Computed values

DFT-r2SCAN gives CrB$_{2}$O$_{6}$ [I4$_{1}$] a mean atomic volume of 16.7 Å3/atom.